Co(CO)₃* → Co(CO)₂* + CO* on Co/Si-terminated CoSi₂(110)
functional: harmonic transition-state theory on optB88-vdW//rev-vdW-DF2
remark: the same calculation in rev-vdW-DF2 missed its lab check on barriers
log₁₀ of the forward rate constant kf (s⁻¹) at 200 °C: 10.1
log₁₀ of the forward rate constant kf (s⁻¹) at 300 °C: 10.6
log₁₀ of the forward rate constant kf (s⁻¹) at 400 °C: 10.9
log10(k_rev/s⁻¹) at 300 °C, per site at unit coverages: 7.0

gaseous P4, name: tetraphosphorus
functional: binary-encounter-Bethe (BEB) theory on Hartree-Fock orbitals with an ωB97M-V threshold
remark: not checked against measurements
total ionization cross section at an incident electron energy of 70 eV: 14.2 Å²
total ionization cross section at an incident electron energy of 100 eV: 12.9 Å²
total ionization cross section at an incident electron energy of 200 eV: 9.36 Å²
total ionization cross section at an incident electron energy of 500 eV: 5.11 Å²
total ionization cross section at an incident electron energy of 1000 eV: 3.01 Å²

amorphous oxide with a metal composition of In:Ga:Zn = 1:1:4, O atom (bonded to 1 In and 3 Zn; 3.06 Å from the defect) at an O vacancy holding one H (charge -1; as H on metal; the missing O was bonded to 4 Zn; nearest metals Zn at 1.5 Å, Zn at 1.7 Å, In at 2.1 Å, Zn at 2.7 Å and Zn at 3.3 Å)
functional: r2SCAN
remark: such values missed their lab check; a learned potential made the glass; it may ionize in a larger cell; metals trap two of the electrons, and in HSE06 such forms are almost never as stable as charge +1
¹⁷O quadrupolar coupling constant C_Q: 2.88 MHz
asymmetry ηQ of the quadrupole coupling tensor: 0.45

interstitial fluorine in low-density amorphous InGaZnO₄ (4.75 g/cm³), averaged across sites, EF at the CBM, relative to half the F₂ energy
functional: HSE06
remark: a learned potential made the glass; not checked against measurements
formation energy in charge state -1: -3.39 eV